First-principles data

compound; space group; theory; result
C2H8N4O3; P21/c; r²SCAN+rVV10; "average QTAIM charge of C 2.01 e; average QTAIM charge of H 0.54 e; average QTAIM charge of O -1.29 e; average QTAIM charge of N -1.12 e"
BaRh5Si3; Cmcm; DFT (r2SCAN); "average QTAIM charge of Ba 1.29 e; average QTAIM charge of Rh -0.65 e; average QTAIM charge of Si 0.65 e"
SrLaCuTe2S; Cmcm; r²SCAN+rVV10; "average QTAIM charge of Sr 1.51 e; average QTAIM charge of La 1.74 e; average QTAIM charge of Cu 0.23 e; average QTAIM charge of Te -1.11 e; average QTAIM charge of S -1.27 e"
Y2Co2Sn; C2/c; DFT (r2SCAN); "average QTAIM charge of Y 1.55 e; average QTAIM charge of Co -1.05 e; average QTAIM charge of Sn -0.99 e"
CrAs; P63/mmc; DFT (r2SCAN); "average QTAIM charge of Cr 0.98 e; average QTAIM charge of As -0.98 e"
CuPdO2; Pmmm; r²SCAN+U; "average QTAIM charge of Cu 1.09 e; average QTAIM charge of Pd 0.90 e; average QTAIM charge of O -0.99 e"
V12Pt3Ga; Pmmm; DFT (r2SCAN); "average QTAIM charge of V 0.67 e; average QTAIM charge of Pt -2.31 e; average QTAIM charge of Ga -1.16 e"
Fe3Co4; R-3m; DFT (r2SCAN); "average QTAIM charge of Fe 0.24 e; average QTAIM charge of Co -0.18 e"
Ba2SiS8O28; P21/c; DFT (r2SCAN); "average QTAIM charge of Ba 1.79 e; average QTAIM charge of Si 3.37 e; average QTAIM charge of S 4.00 e; average QTAIM charge of O -1.39 e"
Rb3Na2GaF9; P-3m1; DFT (r2SCAN); "average QTAIM charge of Rb 0.91 e; average QTAIM charge of Na 0.90 e; average QTAIM charge of Ga 2.19 e; average QTAIM charge of F -0.75 e"
Ti3PtO; I4/mcm; DFT (r2SCAN); "average QTAIM charge of Ti 1.39 e; average QTAIM charge of Pt -2.64 e; average QTAIM charge of O -1.53 e"
La3RuSn; Pm; DFT (r2SCAN); "average QTAIM charge of La 1.13 e; average QTAIM charge of Ru -1.53 e; average QTAIM charge of Sn -1.87 e"
Ti2CBi; P63/mmc; DFT (r2SCAN); "average QTAIM charge of Ti 1.47 e; average QTAIM charge of C -2.16 e; average QTAIM charge of Bi -0.79 e"
Pd8SnAs2; C2/m; DFT (r2SCAN); "average QTAIM charge of Pd -0.14 e; average QTAIM charge of Sn 0.77 e; average QTAIM charge of As 0.19 e"
Tm2Pd2Pb; P4/mbm; DFT (r2SCAN); "average QTAIM charge of Tm 1.61 e; average QTAIM charge of Pd -1.30 e; average QTAIM charge of Pb -0.63 e"
CuAgGa4; P4/mmm; DFT (r2SCAN); "average QTAIM charge of Cu -0.49 e; average QTAIM charge of Ag -0.51 e; average QTAIM charge of Ga 0.25 e"
LaGa4; I4/mmm; DFT (r2SCAN); "average QTAIM charge of La 1.49 e; average QTAIM charge of Ga -0.37 e"
Sc2IrPdGa4; Amm2; DFT (r2SCAN); "average QTAIM charge of Sc 1.61 e; average QTAIM charge of Ir -1.74 e; average QTAIM charge of Pd -1.26 e; average QTAIM charge of Ga -0.06 e"
NbVMo; I4mm; DFT (r2SCAN); "average QTAIM charge of Nb 0.27 e; average QTAIM charge of V 0.44 e; average QTAIM charge of Mo -0.70 e"
La3Te2S2; C2/m; r²SCAN+rVV10; "average QTAIM charge of La 1.75 e; average QTAIM charge of Te -1.30 e; average QTAIM charge of S -1.33 e"
Fe4O(PO4)2; P21/c; r²SCAN+U; "average QTAIM charge of Fe 1.50 e; average QTAIM charge of P 3.87 e; average QTAIM charge of O -1.53 e"
C12H12N2O5; P-1; r²SCAN+rVV10; "average QTAIM charge of C 0.23 e; average QTAIM charge of H 0.15 e; average QTAIM charge of O -0.83 e; average QTAIM charge of N -0.23 e"
La3NiSn2; Pnma; DFT (r2SCAN); "average QTAIM charge of La 1.33 e; average QTAIM charge of Ni -0.94 e; average QTAIM charge of Sn -1.52 e"
Mo5B2P; I4/mcm; DFT (r2SCAN); "average QTAIM charge of Mo 0.62 e; average QTAIM charge of B -0.94 e; average QTAIM charge of P -1.25 e"